Relaxed structures from a DFT study of the etch step (*O)3Si(OH) + HF(g) + NH3(g) → (*O)2SiF(OH) + *OH + NH3(g) (HF breaking the Si-O back bond, with NH3 as the proton's relay) on amorphous SiO2 with 2.1 OSiMe3 and 2.1 OH per nm²

They can include metastable forms, forms that only their symmetry keeps from distorting, and reference structures, such as a clean host or a free molecule. Many lattices were held, and may come from another functional. Learned potentials proposed many of the starting structures, and made any amorphous part.

A slab (9 C, 1 F, 40 H, 1 N, 60 O and 32 Si atoms), relaxed in r2SCAN+rVV10 with the first 34 atoms held:
143
Lattice="12.0481 0 0 -0.1842 12.0409 0 0 0 27.5" pbc="T T F"
H 6.495 8.504 6
H 1.397 2.37 6.221
H 5.891 4.253 6.189
H 11.44 11.547 6.235
O 0.269 11.591 6.618
O 0.771 2.226 6.933
O 8.161 3.645 7.092
H 10.633 4.226 7.212
Si 6.606 3.958 7.436
Si 6.571 8.685 7.449
Si 0.771 0.764 7.654
O 7.192 10.182 7.743
H 2.94 4.14 7.884
Si 9.444 3.98 8.027
O 5.941 2.668 8.148
O 7.549 7.546 8.092
O 5.076 8.57 8.086
O 2.237 0.405 8.21
O 6.488 5.182 8.481
O 9.145 0.083 8.704
O 11.695 0.874 8.784
O 9.067 5.368 8.81
O 3.884 10.753 8.875
O 9.703 2.679 8.951
Si 7.654 6.183 8.968
Si 7.948 10.878 9
Si 3.326 0.06 9.347
Si 10.2 1.178 9.301
Si 4.285 9.267 9.312
O 8.806 9.659 9.647
O 2.968 8.441 9.835
O 6.863 11.426 10.101
O 5.329 9.28 10.562
O 2.308 11.819 10.685
Si 3.014 4.289 9.33
O 3.035 5.887 9.469
O 4.473 1.16 9.658
Si 5.367 2.51 9.665
O 4.375 3.734 9.997
O 1.791 3.604 10.15
O 7.302 6.453 10.52
Si 2.858 7.023 10.568
O 6.539 2.631 10.786
O 10.349 1.098 10.905
Si 9.181 9.462 11.217
O 1.405 6.802 11.258
O 10.677 9.979 11.455
O 11.723 3.279 11.573
O 4.122 7.041 11.607
Si 1.288 3.31 11.665
O 9.007 7.946 11.736
Si 7.095 11.477 11.722
O 9.041 3.159 11.787
Si 10.451 2.348 11.946
Si 4.98 8.415 11.919
O 7.942 0.858 12.045
Si 7.599 2.431 12
Si 7.672 7.058 11.968
Si 1.982 0.291 12.123
O 8.158 10.338 12.093
O 1.961 1.928 12.217
O 0.291 11.828 12.293
O 6.398 7.933 12.52
O 1.705 4.584 12.632
Si 1.147 6.119 12.704
Si 11.411 10.602 12.747
O 5.856 11.309 12.753
O 3.993 9.247 12.892
O 7.938 5.902 13.048
O 11.685 6.167 13.277
O 0.288 9.371 13.268
O 2.692 11.601 13.26
O 10.769 1.796 13.425
O 7.046 2.795 13.48
O 1.936 7.154 13.719
H 5.195 5.925 13.847
O 10.357 11.217 13.817
Si 3.351 10.293 13.962
H 3.763 6.666 14.261
Si 1.134 8.485 14.317
Si 5.93 11.313 14.423
Si 10.268 0.66 14.466
O 9.245 4.216 14.551
Si 8.529 5.675 14.552
N 4.674 6.354 14.609
O 8.724 1.015 14.762
Si 7.369 1.905 14.83
Si 11.259 6.517 14.834
O 9.683 6.808 14.844
O 6.19 0.801 14.919
O 2.281 9.463 14.88
H 5.311 7.211 15.05
O 7.107 10.388 14.989
O 4.494 10.785 14.955
H 2.11 3.568 15.119
H 9.923 4.086 15.225
H 6.827 9.467 15.225
H 4.548 5.65 15.335
O 0.054 7.835 15.335
F 6.149 8.03 15.614
H 0.82 2.513 15.71
O 7.377 5.808 15.663
O 11.107 0.75 15.836
O 11.63 5.276 15.79
H 7.022 6.733 15.781
C 1.562 3.259 16.016
O 7.327 2.82 16.134
H 10.54 9.62 16.092
H 2.455 6.435 16.375
H 4.5 3.721 16.506
H 9.046 10.418 16.571
H 2.27 2.765 16.687
H 1.255 11.013 16.728
Si 0.733 4.697 16.849
C 10.081 10.229 16.873
H 5.358 5.118 17.231
Si 10.997 11.813 17.19
C 1.931 6.063 17.26
C 5.074 4.071 17.371
C 0.753 11.536 17.547
Si 6.602 3.022 17.601
H 1.456 0.447 17.701
H 5.332 0.9 17.658
H 1.415 6.916 17.709
H 10.056 9.625 17.788
H 2.687 5.715 17.968
H 11.026 3.504 18.081
H 4.418 4.01 18.245
H 8.151 4.821 18.21
H 6.962 0.659 18.285
H 9.371 1.038 18.281
C 6.116 1.354 18.272
C 11.842 4.176 18.36
H 0.887 10.935 18.452
C 10.353 0.67 18.595
C 7.814 3.902 18.699
H 8.69 3.287 18.921
H 11.4 5.039 18.868
H 10.935 1.52 18.957
H 0.43 3.651 19.079
H 5.739 1.436 19.296
H 10.01 12.033 19.44
H 7.353 4.177 19.653

A slab (9 C, 36 H, 60 O and 32 Si atoms), relaxed in r2SCAN+rVV10 with the first 34 atoms held:
137
Lattice="12.0481 0 0 -0.1842 12.0409 0 0 0 27.5" pbc="T T F"
H 6.495 8.504 6
H 1.397 2.37 6.221
H 5.891 4.253 6.189
H 11.44 11.547 6.235
O 0.269 11.591 6.618
O 0.771 2.226 6.933
O 8.161 3.645 7.092
H 10.633 4.226 7.212
Si 6.606 3.958 7.436
Si 6.571 8.685 7.449
Si 0.771 0.764 7.654
O 7.192 10.182 7.743
H 2.94 4.14 7.884
Si 9.444 3.98 8.027
O 5.941 2.668 8.148
O 7.549 7.546 8.092
O 5.076 8.57 8.086
O 2.237 0.405 8.21
O 6.488 5.182 8.481
O 9.145 0.083 8.704
O 11.695 0.874 8.784
O 9.067 5.368 8.81
O 3.884 10.753 8.875
O 9.703 2.679 8.951
Si 7.654 6.183 8.968
Si 7.948 10.878 9
Si 3.326 0.06 9.347
Si 10.2 1.178 9.301
Si 4.285 9.267 9.312
O 8.806 9.659 9.647
O 2.968 8.441 9.835
O 6.863 11.426 10.101
O 5.329 9.28 10.562
O 2.308 11.819 10.685
Si 3.015 4.294 9.33
O 3.028 5.892 9.455
O 4.474 1.16 9.66
Si 5.365 2.513 9.666
O 4.379 3.74 9.994
O 1.798 3.607 10.156
O 7.302 6.465 10.515
Si 2.862 7.019 10.567
O 6.539 2.624 10.79
O 10.347 1.099 10.906
Si 9.182 9.473 11.217
O 1.413 6.792 11.263
O 10.669 10.011 11.464
O 11.729 3.274 11.57
O 4.136 7.031 11.584
Si 1.297 3.318 11.674
O 9.002 7.964 11.745
Si 7.092 11.497 11.706
O 9.042 3.168 11.788
Si 10.453 2.355 11.94
Si 4.977 8.396 11.919
O 7.953 0.864 12.049
Si 7.6 2.44 12.006
Si 7.667 7.063 11.963
Si 2.001 0.296 12.132
O 8.149 10.348 12.108
O 1.971 1.931 12.22
O 0.307 11.838 12.335
O 6.408 7.946 12.531
O 1.695 4.584 12.647
Si 1.165 6.129 12.724
O 5.837 11.336 12.714
Si 11.411 10.616 12.762
O 3.993 9.251 12.873
O 7.983 5.903 13.021
O 11.691 6.168 13.291
O 0.264 9.38 13.292
O 2.732 11.613 13.261
O 10.752 1.813 13.429
O 7.058 2.791 13.491
O 1.931 7.18 13.72
O 10.323 11.229 13.816
Si 3.365 10.284 13.955
Si 1.139 8.489 14.324
H 7.894 10.259 14.297
Si 5.93 11.325 14.371
Si 10.261 0.683 14.473
Si 8.517 5.709 14.54
O 9.188 4.239 14.661
O 8.714 1.012 14.786
Si 7.355 1.909 14.848
Si 11.263 6.533 14.841
O 6.178 0.792 14.919
O 9.68 6.825 14.851
O 2.274 9.494 14.878
O 7.127 10.36 14.873
O 4.543 10.734 14.945
H 2.057 3.527 15.174
H 9.948 4.179 15.255
O 0.05 7.852 15.348
H 6.803 6.717 15.538
O 7.302 5.896 15.596
O 11.113 0.752 15.832
H 0.74 2.505 15.775
O 11.602 5.287 15.804
C 1.496 3.24 16.069
H 10.478 9.651 16.107
O 7.29 2.804 16.16
H 2.534 6.316 16.341
H 4.4 3.653 16.516
H 9.007 10.463 16.662
H 1.233 10.978 16.723
H 2.194 2.747 16.752
Si 0.71 4.716 16.871
C 10.055 10.26 16.909
H 5.259 5.082 17.1
C 1.94 6.064 17.225
Si 11.002 11.834 17.199
C 5 4.049 17.341
C 0.753 11.522 17.542
H 5.335 0.854 17.642
Si 6.525 3.022 17.609
H 1.444 6.974 17.573
H 1.478 0.422 17.677
H 10.062 9.651 17.819
H 2.639 5.74 18.002
H 10.963 3.621 18.147
H 4.373 4.05 18.239
H 8.086 4.817 18.217
H 9.402 1.099 18.286
C 6.056 1.354 18.296
H 6.925 0.694 18.393
C 11.812 4.261 18.403
H 0.882 10.929 18.453
C 10.383 0.724 18.596
C 7.729 3.909 18.713
H 10.979 1.575 18.931
H 11.415 5.15 18.902
H 8.595 3.288 18.958
H 0.388 3.722 19.123
H 5.602 1.451 19.287
H 10.229 0.066 19.456
H 7.257 4.205 19.655

A slab (9 C, 1 F, 40 H, 1 N, 60 O and 32 Si atoms), relaxed in r2SCAN+rVV10 with the first 34 atoms held:
143
Lattice="12.0481 0 0 -0.1842 12.0409 0 0 0 27.5" pbc="T T F"
H 6.495 8.504 6
H 1.397 2.37 6.221
H 5.891 4.253 6.189
H 11.44 11.547 6.235
O 0.269 11.591 6.618
O 0.771 2.226 6.933
O 8.161 3.645 7.092
H 10.633 4.226 7.212
Si 6.606 3.958 7.436
Si 6.571 8.685 7.449
Si 0.771 0.764 7.654
O 7.192 10.182 7.743
H 2.94 4.14 7.884
Si 9.444 3.98 8.027
O 5.941 2.668 8.148
O 7.549 7.546 8.092
O 5.076 8.57 8.086
O 2.237 0.405 8.21
O 6.488 5.182 8.481
O 9.145 0.083 8.704
O 11.695 0.874 8.784
O 9.067 5.368 8.81
O 3.884 10.753 8.875
O 9.703 2.679 8.951
Si 7.654 6.183 8.968
Si 7.948 10.878 9
Si 3.326 0.06 9.347
Si 10.2 1.178 9.301
Si 4.285 9.267 9.312
O 8.806 9.659 9.647
O 2.968 8.441 9.835
O 6.863 11.426 10.101
O 5.329 9.28 10.562
O 2.308 11.819 10.685
Si 3.008 4.294 9.331
O 3.017 5.892 9.459
O 4.472 1.161 9.661
Si 5.363 2.515 9.664
O 4.373 3.74 9.993
O 1.79 3.61 10.16
O 7.308 6.458 10.521
Si 2.859 7.02 10.571
O 6.539 2.63 10.784
O 10.334 1.097 10.907
Si 9.195 9.472 11.213
O 1.419 6.799 11.285
O 10.687 10.006 11.45
O 11.728 3.261 11.581
O 4.141 7.026 11.583
Si 1.294 3.319 11.679
O 9.017 7.959 11.727
Si 7.1 11.471 11.714
O 9.036 3.162 11.806
Si 10.447 2.345 11.95
Si 4.986 8.392 11.909
Si 7.591 2.435 12.002
Si 7.684 7.066 11.968
Si 1.993 0.305 12.122
O 7.922 0.857 12.067
O 8.176 10.351 12.09
O 1.984 1.937 12.22
O 0.298 11.86 12.315
O 6.408 7.94 12.531
O 1.698 4.582 12.654
Si 1.164 6.124 12.74
Si 11.41 10.631 12.747
O 5.853 11.264 12.731
O 3.98 9.222 12.877
O 8.012 5.926 13.044
O 11.691 6.179 13.299
O 0.309 9.411 13.255
O 2.72 11.611 13.255
O 10.731 1.802 13.435
O 7.032 2.785 13.485
O 1.936 7.178 13.742
O 10.344 11.229 13.818
Si 3.353 10.284 13.932
Si 1.121 8.5 14.305
Si 5.94 11.265 14.388
Si 10.249 0.668 14.481
Si 8.444 5.838 14.613
O 8.704 1.032 14.812
Si 7.315 1.859 14.811
O 6.135 0.763 14.867
O 8.991 4.348 14.926
Si 11.268 6.538 14.851
O 9.695 6.864 14.867
H 4.403 7.26 14.912
O 2.282 9.477 14.884
O 7.172 10.405 14.921
O 4.527 10.687 14.944
H 4.173 3.261 15.272
H 5.127 4.751 15.346
O 0.033 7.893 15.335
H 6.985 9.656 15.544
O 7.21 6.209 15.578
H 8.52 3.916 15.657
O 11.1 0.739 15.842
O 11.74 5.338 15.795
N 4.391 7.554 15.887
C 4.628 3.988 15.951
H 7.131 7.123 15.953
H 3.618 8.21 15.998
O 7.196 2.76 16.153
H 5.416 8.048 16.187
H 10.409 9.667 16.254
H 4.231 6.722 16.449
H 3.814 4.451 16.521
F 6.553 8.483 16.5
H 8.937 10.531 16.693
H 0.356 2.576 16.784
H 1.85 3.5 16.916
H 1.116 10.905 16.874
C 9.963 10.32 17.009
H 4.765 0.968 17.138
Si 5.871 3.186 17.09
Si 10.929 11.889 17.251
C 0.869 3.341 17.373
Si 11.927 4.908 17.38
C 0.665 11.537 17.646
H 1.438 0.415 17.706
H 9.726 3.825 17.671
H 1.775 6.448 17.783
C 5.156 1.665 17.884
H 6.919 5.263 17.917
H 9.911 9.757 17.947
H 9.62 5.564 17.978
C 10.24 4.675 18.129
C 0.797 6.283 18.247
H 0.246 7.227 18.196
H 9.294 1.174 18.259
H 1.029 2.95 18.383
C 6.496 4.367 18.377
H 5.905 1.135 18.481
C 10.304 0.886 18.571
H 4.334 1.94 18.553
H 0.762 11.011 18.601
H 10.865 1.801 18.777
H 7.272 3.901 18.992
H 5.686 4.672 19.048
H 10.296 4.487 19.206
H 0.967 6.047 19.303
H 10.216 0.326 19.508

A slab (9 C, 36 H, 60 O and 32 Si atoms), relaxed in r2SCAN+rVV10 with the first 34 atoms held:
137
Lattice="12.0481 0 0 -0.1842 12.0409 0 0 0 27.5" pbc="T T F"
H 6.495 8.504 6
H 1.397 2.37 6.221
H 5.891 4.253 6.189
H 11.44 11.547 6.235
O 0.269 11.591 6.618
O 0.771 2.226 6.933
O 8.161 3.645 7.092
H 10.633 4.226 7.212
Si 6.606 3.958 7.436
Si 6.571 8.685 7.449
Si 0.771 0.764 7.654
O 7.192 10.182 7.743
H 2.94 4.14 7.884
Si 9.444 3.98 8.027
O 5.941 2.668 8.148
O 7.549 7.546 8.092
O 5.076 8.57 8.086
O 2.237 0.405 8.21
O 6.488 5.182 8.481
O 9.145 0.083 8.704
O 11.695 0.874 8.784
O 9.067 5.368 8.81
O 3.884 10.753 8.875
O 9.703 2.679 8.951
Si 7.654 6.183 8.968
Si 7.948 10.878 9
Si 3.326 0.06 9.347
Si 10.2 1.178 9.301
Si 4.285 9.267 9.312
O 8.806 9.659 9.647
O 2.968 8.441 9.835
O 6.863 11.426 10.101
O 5.329 9.28 10.562
O 2.308 11.819 10.685
Si 3.016 4.296 9.33
O 3.022 5.893 9.452
O 4.474 1.161 9.662
Si 5.365 2.514 9.666
O 4.384 3.744 9.994
O 1.806 3.603 10.162
O 7.32 6.436 10.531
Si 2.857 7.017 10.569
O 6.538 2.612 10.797
O 10.338 1.092 10.908
Si 9.202 9.472 11.211
O 1.416 6.783 11.274
O 10.683 10.021 11.467
O 11.739 3.257 11.569
O 4.144 7.021 11.573
Si 1.307 3.318 11.682
O 9.013 7.963 11.721
Si 7.102 11.477 11.701
O 9.044 3.165 11.791
Si 10.459 2.35 11.938
Si 4.969 8.394 11.91
Si 7.607 2.43 12.004
Si 7.669 7.077 11.968
Si 2.011 0.295 12.139
O 7.94 0.849 12.08
O 8.175 10.35 12.104
O 1.982 1.929 12.224
O 0.319 11.837 12.367
O 6.413 7.985 12.505
O 1.698 4.581 12.656
Si 1.17 6.128 12.745
O 5.844 11.27 12.695
O 3.963 9.244 12.846
Si 11.408 10.618 12.782
O 7.969 6.006 13.125
O 11.701 6.171 13.318
O 0.244 9.378 13.322
O 2.76 11.623 13.265
O 10.722 1.828 13.437
O 7.093 2.776 13.504
O 1.947 7.193 13.717
O 10.302 11.245 13.817
Si 3.361 10.27 13.945
Si 1.146 8.486 14.338
H 7.958 10.248 14.315
Si 5.947 11.227 14.342
Si 10.282 0.696 14.5
H 4.316 3.397 14.688
Si 8.311 6.246 14.715
Si 7.332 1.851 14.837
O 9.723 7.056 14.803
O 7.141 10.24 14.833
O 6.211 0.695 14.878
O 8.745 1.057 14.892
H 5.245 4.89 14.889
Si 11.252 6.564 14.858
O 2.271 9.509 14.878
O 4.565 10.662 14.934
H 7.003 8.023 15.216
C 4.653 4.138 15.42
O 7.139 7.094 15.443
O 0.098 7.846 15.387
O 8.594 4.862 15.459
H 7.938 4.199 15.734
O 11.182 0.735 15.822
H 3.765 4.647 15.808
O 11.553 5.323 15.811
O 7.078 2.791 16.125
H 10.454 9.676 16.201
H 0.422 2.586 16.646
H 1.878 3.581 16.7
H 4.413 1.214 16.841
Si 5.633 3.369 16.802
H 9.013 10.542 16.758
H 1.229 10.869 16.768
C 10.059 10.317 16.993
C 0.94 3.359 17.219
Si 11.059 11.871 17.227
Si 11.938 4.885 17.362
H 1.575 0.373 17.611
C 4.746 1.94 17.588
H 6.652 5.487 17.567
H 1.763 6.492 17.591
C 0.798 11.496 17.554
H 9.769 3.785 17.782
H 10.06 9.728 17.917
C 6.155 4.639 18.048
H 3.862 2.294 18.129
H 1.192 2.948 18.202
C 0.859 6.26 18.163
H 0.273 7.181 18.235
H 9.481 1.166 18.324
H 5.387 1.418 18.304
C 10.35 4.569 18.275
H 9.732 5.472 18.289
H 0.918 10.961 18.502
C 10.497 0.855 18.587
H 5.28 5.028 18.579
H 11.081 1.757 18.783
H 6.839 4.215 18.789
H 1.168 5.979 19.176
H 10.532 4.265 19.31
H 10.44 0.282 19.517

A slab (9 C, 1 F, 40 H, 1 N, 60 O and 32 Si atoms), relaxed in r2SCAN+rVV10 with the first 34 atoms held:
143
Lattice="12.0481 0 0 -0.1842 12.0409 0 0 0 27.5" pbc="T T F"
H 6.495 8.504 6
H 1.397 2.37 6.221
H 5.891 4.253 6.189
H 11.44 11.547 6.235
O 0.269 11.591 6.618
O 0.771 2.226 6.933
O 8.161 3.645 7.092
H 10.633 4.226 7.212
Si 6.606 3.958 7.436
Si 6.571 8.685 7.449
Si 0.771 0.764 7.654
O 7.192 10.182 7.743
H 2.94 4.14 7.884
Si 9.444 3.98 8.027
O 5.941 2.668 8.148
O 7.549 7.546 8.092
O 5.076 8.57 8.086
O 2.237 0.405 8.21
O 6.488 5.182 8.481
O 9.145 0.083 8.704
O 11.695 0.874 8.784
O 9.067 5.368 8.81
O 3.884 10.753 8.875
O 9.703 2.679 8.951
Si 7.654 6.183 8.968
Si 7.948 10.878 9
Si 3.326 0.06 9.347
Si 10.2 1.178 9.301
Si 4.285 9.267 9.312
O 8.806 9.659 9.647
O 2.968 8.441 9.835
O 6.863 11.426 10.101
O 5.329 9.28 10.562
O 2.308 11.819 10.685
Si 3.017 4.299 9.329
O 3.042 5.894 9.46
O 4.472 1.165 9.659
Si 5.367 2.513 9.667
O 4.382 3.745 10.004
O 1.801 3.614 10.157
O 7.302 6.458 10.515
Si 2.859 7.024 10.57
O 6.53 2.631 10.806
O 10.346 1.094 10.903
Si 9.19 9.466 11.214
O 1.411 6.778 11.258
O 10.675 10.012 11.447
O 11.727 3.271 11.553
O 4.14 7.031 11.583
Si 1.29 3.316 11.668
O 9.016 7.955 11.737
Si 7.096 11.484 11.708
O 9.047 3.161 11.781
Si 10.458 2.348 11.938
Si 4.981 8.405 11.932
O 7.958 0.855 12.042
Si 7.614 2.427 12.002
Si 7.673 7.064 11.964
Si 2.005 0.297 12.133
O 8.158 10.341 12.108
O 1.984 1.939 12.217
O 0.305 11.853 12.313
H 4.722 4.963 12.491
O 6.425 7.968 12.507
O 1.686 4.582 12.652
Si 1.142 6.133 12.726
Si 11.432 10.611 12.74
O 5.846 11.331 12.719
O 3.979 9.271 12.853
O 7.956 5.89 13.014
O 0.314 9.383 13.23
O 11.668 6.173 13.28
O 2.729 11.622 13.268
O 10.771 1.799 13.415
O 7.074 2.776 13.496
N 4.692 4.677 13.468
H 5.464 4.031 13.632
H 3.815 4.185 13.611
O 1.917 7.174 13.716
O 10.355 11.207 13.814
Si 3.366 10.285 13.96
H 4.797 5.788 14.243
Si 1.141 8.497 14.307
H 7.865 10.176 14.277
Si 5.941 11.319 14.379
Si 10.299 0.662 14.464
Si 8.492 5.702 14.546
O 9.239 4.252 14.601
O 8.749 0.99 14.77
Si 11.236 6.561 14.83
O 9.652 6.831 14.846
O 6.199 0.793 14.92
Si 7.398 1.885 14.859
F 4.952 6.67 14.85
O 2.271 9.498 14.874
O 7.147 10.38 14.887
O 4.543 10.747 14.942
H 9.964 4.178 15.234
H 6.441 6.278 15.347
O 0.008 7.903 15.306
H 1.949 3.373 15.575
O 7.294 5.841 15.593
O 11.168 0.753 15.806
O 11.631 5.345 15.807
O 7.357 2.791 16.16
H 0.54 2.563 16.26
H 2.626 6.292 16.255
H 10.334 9.733 16.353
H 4.347 3.178 16.487
C 1.344 3.269 16.482
H 1.163 10.813 16.715
H 5.016 4.799 16.761
H 8.939 10.698 16.849
Si 0.672 4.918 17.005
C 9.971 10.438 17.108
C 4.902 3.802 17.196
C 2.016 6.191 17.16
Si 11.062 11.937 17.238
H 1.983 2.831 17.254
H 1.61 7.176 17.409
H 1.618 0.318 17.521
C 0.792 11.473 17.503
Si 6.544 3.025 17.588
H 5.664 0.714 17.764
H 2.696 5.902 17.967
H 4.286 3.894 18.097
H 7.844 5.045 18.092
H 9.943 9.904 18.064
H 9.664 1.448 18.326
C 6.298 1.357 18.383
H 7.251 0.838 18.532
H 10.859 4.171 18.456
H 0.921 10.949 18.456
C 10.651 1.045 18.575
C 7.599 4.131 18.64
C 11.731 4.819 18.576
H 11.336 1.888 18.704
H 8.53 3.638 18.935
H 11.366 5.81 18.866
H 5.819 1.452 19.363
H 0.279 4.429 19.407
H 10.571 0.531 19.538
H 7.074 4.416 19.557

A slab (9 C, 36 H, 60 O and 32 Si atoms), relaxed in r2SCAN+rVV10 with the first 34 atoms held:
137
Lattice="12.0481 0 0 -0.1842 12.0409 0 0 0 27.5" pbc="T T F"
H 6.495 8.504 6
H 1.397 2.37 6.221
H 5.891 4.253 6.189
H 11.44 11.547 6.235
O 0.269 11.591 6.618
O 0.771 2.226 6.933
O 8.161 3.645 7.092
H 10.633 4.226 7.212
Si 6.606 3.958 7.436
Si 6.571 8.685 7.449
Si 0.771 0.764 7.654
O 7.192 10.182 7.743
H 2.94 4.14 7.884
Si 9.444 3.98 8.027
O 5.941 2.668 8.148
O 7.549 7.546 8.092
O 5.076 8.57 8.086
O 2.237 0.405 8.21
O 6.488 5.182 8.481
O 9.145 0.083 8.704
O 11.695 0.874 8.784
O 9.067 5.368 8.81
O 3.884 10.753 8.875
O 9.703 2.679 8.951
Si 7.654 6.183 8.968
Si 7.948 10.878 9
Si 3.326 0.06 9.347
Si 10.2 1.178 9.301
Si 4.285 9.267 9.312
O 8.806 9.659 9.647
O 2.968 8.441 9.835
O 6.863 11.426 10.101
O 5.329 9.28 10.562
O 2.308 11.819 10.685
Si 3.014 4.298 9.331
O 3.023 5.895 9.461
O 4.474 1.162 9.66
Si 5.366 2.515 9.668
O 4.38 3.743 9.992
O 1.8 3.612 10.163
O 7.301 6.468 10.514
Si 2.861 7.022 10.575
O 6.535 2.625 10.8
O 10.346 1.097 10.905
Si 9.187 9.472 11.215
O 1.419 6.794 11.286
O 10.676 10.006 11.452
O 11.729 3.275 11.567
O 4.138 7.034 11.587
Si 1.297 3.321 11.679
O 9.004 7.964 11.745
Si 7.097 11.495 11.706
O 9.043 3.167 11.789
Si 10.455 2.354 11.937
Si 4.978 8.399 11.921
O 7.955 0.862 12.048
Si 7.603 2.438 12.011
Si 7.667 7.065 11.961
Si 2.004 0.3 12.131
O 8.158 10.351 12.108
O 1.972 1.934 12.221
O 0.309 11.841 12.327
O 6.411 7.951 12.531
O 1.689 4.581 12.663
Si 1.167 6.128 12.746
Si 11.427 10.607 12.747
O 5.845 11.331 12.717
O 3.992 9.255 12.875
O 7.981 5.901 13.016
O 11.692 6.173 13.312
O 0.298 9.375 13.252
O 2.736 11.62 13.261
O 10.759 1.802 13.419
O 7.077 2.779 13.506
O 1.931 7.176 13.748
O 10.342 11.205 13.813
Si 3.366 10.29 13.956
Si 1.144 8.5 14.32
H 7.905 10.252 14.312
Si 5.938 11.314 14.374
Si 10.287 0.663 14.461
Si 8.518 5.723 14.534
O 9.201 4.259 14.657
O 8.739 0.983 14.784
O 9.666 6.855 14.842
O 6.201 0.778 14.927
Si 7.385 1.888 14.855
Si 11.252 6.568 14.85
O 2.274 9.506 14.881
O 7.124 10.334 14.873
O 4.546 10.734 14.947
H 9.929 4.191 15.289
O 0.026 7.903 15.339
O 7.303 5.904 15.594
H 6.867 6.761 15.606
H 1.891 3.367 15.721
O 11.159 0.737 15.806
O 11.597 5.35 15.845
O 7.346 2.765 16.183
H 4.33 3.306 16.251
H 10.291 9.733 16.324
H 0.481 2.55 16.394
H 2.533 6.278 16.415
C 1.272 3.27 16.619
H 5.084 4.877 16.554
H 8.874 10.68 16.798
H 1.091 10.792 16.857
C 4.86 3.905 16.998
Si 0.569 4.916 17.097
C 9.902 10.425 17.077
Si 10.976 11.936 17.246
C 1.902 6.197 17.305
H 1.903 2.853 17.409
Si 6.417 3.043 17.526
H 1.483 7.184 17.519
H 1.519 0.312 17.644
C 0.688 11.471 17.615
H 5.376 0.8 17.659
H 4.181 4.056 17.842
H 9.86 9.883 18.027
H 7.79 4.99 18.146
H 2.553 5.923 18.141
H 9.513 1.46 18.196
C 6.004 1.407 18.317
H 10.67 4.199 18.444
H 6.908 0.83 18.541
C 10.472 1.051 18.533
C 11.546 4.832 18.615
H 0.765 10.968 18.584
H 11.15 1.89 18.715
C 7.442 4.093 18.667
H 11.183 5.828 18.888
H 8.316 3.548 19.036
H 5.464 1.552 19.259
H 10.305 0.543 19.487
H 0.04 4.428 19.475
H 6.861 4.412 19.538
